## orthorhombic PtNO2F6 (#65)
DFT (LDA) results
remark: doubtful: it includes the strain energy of another functional's geometry
formation energy: -1.2 eV atom⁻¹

## MnAg8 (I4/mmm)
DFT (r2SCAN) results
remark: not the ground state
formation energy: 0.0 eV atom⁻¹